Calculated properties

| compound | symmetry | theory | hole effective mass (harmonic mean over directions) [m₀] |
|---|---|---|---|
| GaN3ScY | P3m1 | TPSS | 0.598 |